DFT results

crystal  system  method  remark  result
amorphous Al2O3 surface with an OH density of 7.2 nm⁻²  reaction Mo(CO)6 → Mo(CO)5* + CO at a full inhibitor layer of trimethoxy(phenyl)silane (bound by SiPh(OMe)3 + H* → SiC8H11O2* + CH4O; 1.8 per nm²), lateral cell area 1.11 nm², under 10 Pa of gas  transition-state theory on rev-vdW-DF2//r2SCAN+rVV10  not checked against measurements; one patch of a glass that a learned potential made; the slab has a lower form; with estimated vibrations  log10 of the net rate per site in s⁻¹ at 150 °C, for this reaction in the absence of competing ones -18.9; log10 of the net rate per site in s⁻¹ at 250 °C, for this reaction in the absence of competing ones -15.2; log10 of the net rate per site in s⁻¹ at 350 °C, for this reaction in the absence of competing ones -12.7
clean WC(0001) (W-terminated)  reaction Ru(EtCp)2 → C14H17Ru* + H* (by C-H scission; Ru(EtCp)2 = bis(ethylcyclopentadienyl)ruthenium) at a full inhibitor layer of (dimethylamino)trimethylsilane (bound by SiMe3(NMe2) → SiC4H12N* + CH3*; 1.1 per nm²), 0.88 nm² surface unit cell  rev-vdW-DF2//r2SCAN+rVV10  not checked against measurements; an unconfirmed saddle; crowded by its periodic images  ΔE‡ (from the adsorbed state) 0.78 eV
clean Cu(111) vs. SiOCH modelled as methylated a-SiO2 with 2.8 Si-CH3/nm² and 1.4 OH/nm²  initial uptake of bis(2,4-dimethylpentadienyl)ruthenium with no inhibitor, gas-phase precursor at a pressure of 10 Pa  transition-state theory on rev-vdW-DF2//r2SCAN+rVV10 (no better than guessing on published processes)  this method missed its lab check on sticking probabilities; first steps on ideal surfaces, not a film's selectivity; one patch of a glass that a learned potential made; the slab may have a lower form; this approach missed its lab check on selectivity; uptake on Cu(111) may be too high; uptake on SiOCH may be too low  log10 of the relative uptake rate on Cu(111) versus SiOCH at 150 °C 3.0; log10 of the relative uptake rate on Cu(111) versus SiOCH at 250 °C 2.4; log10 of the relative uptake rate on Cu(111) versus SiOCH at 350 °C 2.0
bare TiN(100)  reaction Ru(acac)2(CO)2 → C12H13O6Ru* + H* (by C-H scission, with the H going to the surface's N; Ru(acac)2(CO)2 = bis(acetylacetonato)dicarbonylruthenium), 1.78 nm² cell, gas at 10 Pa  transition-state theory on rev-vdW-DF2//r2SCAN+rVV10  this method missed its lab check on sticking probabilities; the adsorbed molecule has a nearly broken bond  Arrhenius activation energy of the reaction from the adsorbed state at 250 °C 1.30 eV; log10 of the forward rate constant from the adsorbed state (s⁻¹) at 250 °C -1.7; log10 of the one-way (forward) rate per site in s⁻¹ at 250 °C, with no reverse reaction -1.7